DFT results

compound  symmetry  functional  hyperbolic bandwidth [eV]  absorptive part ε_2 of the interband dielectric function averaged from 800 to 2500 nm
Sr₃Pd₂Sn₉  Immm  r²SCAN  0.00  45
CaMg₃In₂  C2/m  r²SCAN  0.00  49
LaAg₂Ga₂  I4/mmm  r²SCAN  0.00  25
Sc8CO3N4  R-3m  r²SCAN  0.00  2.2
Sc₄Ag₃Al  R-3m  r²SCAN  0.00  16
Mg₅Au  Cmcm  r²SCAN  0.00  57
LaAu₅Ge₂  Immm  r²SCAN  0.00  30
Pt₄Ge₂Bi₃  C2/m  r²SCAN  0.00  47
Sn5PTe4  Imm2  r2SCAN+rVV10  0.00  19
Cu₃Al  I4/mmm  r²SCAN  0.00  11
ZnGa₂Al₉  P4/mmm  r²SCAN  0.00  58
BaPd₂Ga₂Al  Cmcm  r²SCAN  0.00  35
BaZnIn  P-6m2  r²SCAN  0.13  31
La₃Pd₂Au₉  Immm  r²SCAN  0.00  39
CuSb₂  P-3m1  r2SCAN+rVV10  0.00  56
Sr₂Pt₄Ge₃Sb  P-4m2  r²SCAN  0.00  32
TlCu₂Te₂  I4/mmm  r²SCAN  0.19  11
Mg₂Ni₂Ga  Immm  r²SCAN  0.00  17
Sn₂SbTe  R-3m  r2SCAN+rVV10  0.00  34
DyCu₃Ga₂  P6/mmm  r²SCAN  0.00  33
YZn₉In₂  R-3m  r²SCAN  0.00  84
ScMgIn  P-62m  r²SCAN  0.00  40
SrLa₂Ni  R3m  r²SCAN  0.00  34
VO2(B)  C2/m  r2SCAN+U  0.35  5.0